Simulation summary

formula; space group; functional; energy of formation [eV per atom]
LiAgHgSiSe₃Te; P1, triclinic; N12; -0.38